{"formula": "rutile SnO2", "sg": "P42/mnm", "case": "-1.5% biaxial strain in the (100) plane", "xc": "LDA", "calculated bandgap energy [eV]": 1.2, "observed": "unstrained SnO2 (rutile, P42/mnm): band gap = 3.6 eV (direct, low temperature)"}
{"formula": "AlBiSe", "sg": "Pnma", "xc": "B3PW91", "calculated direct band gap [eV]": 1.876, "median of the optical transition energies [eV]": 4.648}
{"formula": "ordered Ge₀.₅Sn₀.₅SSe", "sg": "Cm", "xc": "HSE06+D3(BJ)", "remark": "doubtful", "hole effective mass mh* harmonically averaged over directions [m_e]": 0.514}
{"formula": "Cr₇Pb", "sg": "I4/mmm", "xc": "PBEsol", "remark": "doubtful", "polycrystalline transverse sound velocity [km/s]": 3.243, "Debye temperature (elastic) [K]": 457.4}
{"formula": "BaGa₄O₇", "sg": "Pmn2₁", "case": "(001) biaxial strain, ε = -0.5%", "xc": "PBEsol", "hole effective mass mh* harmonically averaged over directions [m_e]": 2.504, "strain energy Es [meV atom⁻¹]": 0.301, "half-trace of the in-plane stress tensor (compression negative) [GPa]": -0.399}
{"formula": "Ir₇Sn", "sg": "Fm3̄m", "xc": "rev-vdW-DF2", "volume [Å³/atom]": 15}
{"formula": "BaSrYVO₆", "sg": "I4̄", "case": "cell parameters taken from BaSrYTaO₆", "xc": "HSE06", "average nearest-neighbor distance ⟨dNN⟩ [Å]": 2.127, "⟨dNN⟩ (V site, 6-fold coordination) [Å]": 1.910}
{"formula": "Cu₂NbVO₆", "sg": "R3", "case": "uniaxially strained by -3% along [0001]", "xc": "PBEsol", "volume [Å³/atom]": 10}
{"formula": "Ag₂ZnSnSe₂Te₂", "sg": "C2", "xc": "PET-OMat-S (machine-learned potential)", "lowest ω_opt(Γ) (< 0 if imaginary) [1/cm]": 30.01}
{"formula": "Tl2SnF2Cl4", "sg": "C2/m", "case": "+2% biaxial strain in the (001) plane, other dimensions held", "xc": "HSE06+BSE", "binding energy Eb of the lowest-energy direct exciton [eV]": 1.073, "E_opt (first bright exciton) [eV]": 3.715, "n(589 nm) with excitonic effects": 2.094}
{"formula": "Na₂LiVH₆", "sg": "Fm3̄m", "xc": "LDA (VWN)", "magnetization M [μB per atom]": 0.2}
{"formula": "Y₂FeC", "sg": "Immm", "case": "(001) biaxial strain, ε = -0.5%", "xc": "PBEsol", "volume [Å³/atom]": 20}